Calculated properties

Fe-Pt-Pd-Ni compound Fe3PtPd2Ni2 [Cm, no. 8], Pd_Fe^0 (next to 2 Fe, 4 Ni, 4 Pd and 2 Pt), 32-atom simulation cell, with respect to the elemental phases / r2SCAN meta-GGA (remark: doubtful: it includes the strain energy of another functional's geometry) / defect formation energy 0.3 eV
Cu2ZnSiS4 [Pmn21], Ca substituting for Cu, 1 in 8 / HSE06 hybrid DFT (remark: doubtful: it includes the strain energy of another functional's geometry) / substitution energy -0.4 eV